Simulation summary

crystal, symmetry, system, method, magnetic moment [μB per atom]
CsNdS2, P63/mmc, at 3 GPa, PBEsol+SOC, 0.74
monoclinic Ni₃NCl₂I, #6, -, PBEsol+SOC, 0.05
cubic Mn-Ga compound MnGa, #221, -, r2SCAN+SOC, 1.73
FeGa, Pm-3m, -, DFT (PBEsol), 0.34
CoNiAgIr, Pmm2, on the lattice of CoNiAgCu, r2SCAN+rVV10, 0.82
MnSn, P213, -, r2SCAN meta-GGA, 1.77
tetragonal MnFr₂I₂Cl₄, #139, "+1% equibiaxial strain in (001), other strain components zero", optB88-vdW+U, 0.34
tetragonal strontium lanthanum cobalt nitride SrLaCo₂N₂, #115, in the unit cell of SrLaRh₂N₂, HSE06 hybrid DFT, 0.51